DFT results

According to BLYP+D3(BJ), the (110) surface of MgCdTe2 [Pmc21] (7.9 Å film) has an ionization energy of 5.30 eV.